At the rev-vdW-DF2 level, cod adsorbed on Rh(211) (cod: 1,5-cyclooctadiene) shows a shortest interfacial C–Rh bond, adsorbate C to surface Rh of 2.17 angstrom and a maximum C-C bond length within the adsorbate of 1.53 angstrom.